DFT results

With r2SCAN+rVV10, we obtain for NaSn$_4$Se$_8$ (P$\bar{3}$m1, No. 164) a calculated E$_{gap}$ of 0.0 eV.